DFT results

Q: What does r²SCAN+U give for Mg3NiO4 (No. 139)?
A: The bulk elastic modulus is 175 GPa.

Task: estimate the r²SCAN result for N6NbSc5 (No. 12).
Answer: bulk elastic modulus 233 GPa

Task: estimate the r²SCAN result for La2NiOsO6 (R-3).
Answer: bulk elastic modulus 182 GPa

Q: What does r²SCAN give for Ba9O24Si6Y2 (No. 148)?
A: The bulk elastic modulus is 80 GPa.

Task: estimate the r²SCAN+rVV10 result for Ba3O6Tl2 (No. 139).
Answer: bulk elastic modulus 91 GPa

Q: What does r²SCAN give for Y4ZrN5 (I4/m)?
A: The bulk elastic modulus is 187 GPa.

Task: estimate the r²SCAN result for Ca2CoIrO6 (P21/c).
Answer: bulk elastic modulus 160 GPa

Task: estimate the r²SCAN result for AlPd2Pr (No. 62).
Answer: bulk elastic modulus 101 GPa

Task: estimate the r²SCAN result for Au7Si4Y3 (No. 12).
Answer: bulk elastic modulus 125 GPa

Q: What does r²SCAN give for Li2ScIn2 (I4/mmm)?
A: The bulk elastic modulus is 41 GPa.

Q: What does r²SCAN give for Al7Cu5Pu (No. 44)?
A: The bulk elastic modulus is 118 GPa.

Task: estimate the r²SCAN result for ThCu2Ga2 (P4/nmm).
Answer: bulk elastic modulus 118 GPa

Q: What does r²SCAN give for molybdenum digermanide (MoGe2) (No. 180) (without spin polarization)?
A: The bulk elastic modulus is 177 GPa.

Task: estimate the r²SCAN+rVV10 result for Cd2Hg2MgSe5 (No. 5).
Answer: bulk elastic modulus 53 GPa

Task: estimate the r²SCAN result for Ga2Mn4Tc3 (No. 2).
Answer: bulk elastic modulus 147 GPa

Q: What does r²SCAN give for GaLa2O6Sc (No. 14)?
A: The bulk elastic modulus is 174 GPa.

Q: What does r²SCAN give for Sc4SeTe2 (No. 166)?
A: The bulk elastic modulus is 66 GPa.

Task: estimate the r²SCAN+D4 result for C3GaNd3 (No. 51).
Answer: bulk elastic modulus 78 GPa

Task: estimate the r²SCAN+rVV10 result for AgAlCd2Te4 (No. 121).
Answer: bulk elastic modulus 46 GPa

Q: What does r²SCAN+rVV10 give for Hg2CdSe3 (Cc)?
A: The bulk elastic modulus is 53 GPa.

Q: What does r²SCAN give for Cu2O2Tl (No. 74)?
A: The bulk elastic modulus is 62 GPa.

Task: estimate the r²SCAN+rVV10 result for CoGa15Si8Te8 (No. 5).
Answer: bulk elastic modulus 59 GPa

Q: What does r²SCAN give for Cs2HgTe (No. 225)?
A: The bulk elastic modulus is 13 GPa.

Task: estimate the r²SCAN result for Ta3S4 (P-3m1).
Answer: bulk elastic modulus 57 GPa

Q: What does r²SCAN give for Al8NiO28Si7 (No. 1)?
A: The bulk elastic modulus is 137 GPa.

Task: estimate the r²SCAN+D4 result for BiBr4Li (No. 12).
Answer: bulk elastic modulus 14 GPa

Task: estimate the r²SCAN result for BaP2Si (No. 122).
Answer: bulk elastic modulus 58 GPa

Q: What does r²SCAN give for iron trialuminide (FeAl3) (No. 136)?
A: The bulk elastic modulus is 121 GPa.

Q: What does r²SCAN give for GdRhTe (No. 216)?
A: The bulk elastic modulus is 103 GPa.

Q: What does r²SCAN+rVV10 give for GeInTe (No. 166)?
A: The bulk elastic modulus is 29 GPa.

Q: What does r²SCAN give for In2Se2Te (No. 166)?
A: The bulk elastic modulus is 26 GPa.

Task: estimate the r²SCAN result for AlC2GeV4 (No. 187).
Answer: bulk elastic modulus 193 GPa